Computed values

Al4PSb3 (Cmmm, #65) by DFT-PBEsol -> volume 20.0 Å³ per atom
Mo2WN3 (P-6m2, #187) by SCAN -> density of states within about 0.4 eV of the Fermi level 0.446 states/eV per atom
Hf3S5Se, isolated sheet, under an in-plane biaxial strain of -0.75% by DFT-PBEsol -> lowest optical phonon at the zone centre (negative if imaginary) 51.96 cm⁻¹
In5CuSe8 (F-43m, #216) by DFT-PBEsol -> lowest optical phonon at the zone centre (negative if imaginary) 32.89 cm⁻¹
Fe3SSe2 (P4/nmm, #129), (001) plane strained biaxially by -0.8% by rev-vdW-DF2 -> volume 17.2 Å³ per atom
AgTa2 (P-3m1, #164) by DFT (LDA) -> density of states within about 0.2 eV of the Fermi level 0.742 states/eV per atom, mean Fermi velocity 4.685 10⁵ m/s
AlIn3N4 (Cm, #8), (001) plane strained biaxially by -0.75% by DFT (r2SCAN) -> lattice constant a 12.51 Å, lattice constant b 3.398 Å, lattice constant c 5.974 Å, density 6.299 g/cm³, mean distance to the nearest neighbour 2.016 Å, shortest distance from N to its first shell of neighbours 1.904 Å
Bi2Pt (P-3m1, #164) by WC (remark: doubtful: it includes the strain energy of another functional's geometry) -> energy relative to the P31m structure 26.94 meV/atom
NiPtHf2Ge2 (P-4m2, #115), (001) plane strained biaxially by +2% by DFT-PBE -> lattice constant a 4.324 Å, lattice constant c 5.964 Å, density 11.26 g/cm³, mean distance to the nearest neighbour 2.599 Å, shortest distance from Pt to its first shell of neighbours 2.655 Å, longest distance from Pt to its first shell of neighbours 2.674 Å
Sn5Si9 (R3m, #160), keeping the Ge5Si9 lattice by DFT-PBE -> density of states within about 0.4 eV of the Fermi level 0.112 states/eV per atom
ZnGeSi2O7 (C2, #5) by DFT (LDA) -> mean electron effective mass 0.39 electron masses
NbTaLi2O6 (R-3, #148), uniaxially strained by -3% along [11-20] by DFT-PBE -> lattice constant a 5.188 Å, lattice constant c 13.98 Å, density 5.970 g/cm³, mean distance to the nearest neighbour 1.970 Å, shortest distance from Nb to its first shell of neighbours 1.978 Å, longest distance from Nb to its first shell of neighbours 2.000 Å
InAuTe2 (P3m1, #156) by MACE-MPA-0 (machine-learned potential) -> lowest optical phonon at the zone centre (negative if imaginary) 24.25 cm⁻¹
hexagonal MoP, [1-100]–[11-20] shear strain: +3.38% by CHGNet 0.3.0 (machine-learned potential) -> energy relative to the unstrained cell 1.655 meV/atom, shear stress 1.090 GPa
YSi2NbO8 (I-4m2, #119) by DFT-PBEsol (remark: doubtful) -> mean electron effective mass 2.08 electron masses
VMg7 (I4/mmm, #139), (110) plane strained biaxially by +1.2% by DFT-PBE -> density of states within about 0.4 eV of the Fermi level 0.534 states/eV per atom, largest spin moment on one atom 2.511 μB, energy relative to the unstrained cell 0.793 meV/atom, mean in-plane stress, positive in tension 0.497 GPa